At the r2SCAN on r2SCAN+rVV10 geometries level, a C atom (in C2H5Zn; bonded to 2 H, C and Zn) of reacted ZnEt2 (split into C2H5Zn (on Rh) and C2H5 (on Rh)) on bare Rh(111) (coverage 1.01 per nm²) (remark: other products may be lower; a charge-transfer final state, so the main line may lie higher) shows a Bader charge of C (with the core hole, counting its charge) of -1.11 e and an adsorbate's gain of Bader electrons with the core hole (which overstates the charge transfer) of 0.66.